Q: What does LAK on r2SCAN geometries give for an O atom (bonded to 1 In and 2 Ga; 3.10 Å from the defect) at an O vacancy (charge +2; the missing O was bonded to 2 In and 1 Ga; nearest metals Ga at 2.4 Å, In at 2.5 Å, In at 2.5 Å, Ga at 3.0 Å and Zn at 3.1 Å) in amorphous InGaZnO4 (remark: such values missed their lab check; a learned potential made the glass)?
A: The C_Q(¹⁷O) is 4.19 MHz.